Simulation summary

Fr2TlGaCl6 [Fm-3m, No. 225]; r²SCAN; ε(0) 11.3
Sb2ZrO5 [Cmc21]; GGA-PBEsol; ε(0) 22.3
Be2Zn3CdSeS3Te2 [P1, No. 1]; r²SCAN; ε(0) 9.9
Al4SiGe3P4 [Cm], +2% biaxial strain in the (001) plane, other dimensions held; r²SCAN (remark: doubtful); ε(0) 11.4
InGa3S4Te2 [Cm, No. 8]; GGA-PBEsol; ε(0) 9.7
LiAgCl2 [P-4m2]; AM05; ε(0) 5.7
zinc-blende ZnS [F-43m, No. 216], -1% axial strain in the [001] direction; r²SCAN; ε(0) 8.5 [experiment: ZnS (sphalerite, F-43m): static permittivity = 8.32 (single crystal, clamped (constant strain))]
KLaO2 [P6_3/mmc, No. 194]; r2SCAN+D3(BJ)-ATM; ε(0) 16.9
BaSr3Mg2P4 [Cm, No. 8]; GGA-PBEsol; ε(0) 15.7
Ba2PdO4 [Cmmm, No. 65]; r²SCAN (remark: doubtful); ε(0) 17.3
CaMg3Ta2N6 [P1, No. 1]; GGA-PBEsol; ε(0) 10.2
Sr2PtSe [R-3m]; GGA-PBEsol (remark: doubtful); ε(0) 15.2
AgGaSe2O8 [C2/m, No. 12], -2% biaxial strain parallel to (001); r2SCAN+D3(BJ)-ATM; ε(0) 8.6
ZnBi2ZrO6 [R3, No. 146]; r2SCAN+D3(BJ)-ATM; ε(0) 36.9
ZrGeO4 [Cmmm], +3% biaxial strain in the (001) plane; r²SCAN; ε(0) 28.4
Y6MoO12 [R-3], +1.5% shear strain between [11-20] and [1-100]; r²SCAN; ε(0) 27.7
ScZn3GaO6 [R3m, No. 160]; GGA-PBEsol; ε(0) 13.3
BaSrAlGa3O8 [P3, No. 143]; r2SCAN+D4; ε(0) 22.3
ordered Mg0.5Hg0.5O [R-3m, No. 166]; PBEsol+D3(BJ); ε(0) 8.7
AlNbO4 [P2/c], -2% biaxial strain in the (100) plane; r²SCAN; ε(0) 20.4 [experiment: unstrained AlNbO4 (C2/m): static permittivity = 12 (ceramic, at microwave frequency)]
Ca3N2 [P63/mmc]; r²SCAN; ε(0) 18.2
ScAlF6 [Fm-3m]; r²SCAN; ε(0) 5.7
CsSiS3 [P-1, No. 2]; r²SCAN; ε(0) 7.8
CaO2 [Pna21], -3% biaxial strain in the (001) plane, other dimensions held; r²SCAN; ε(0) 8.1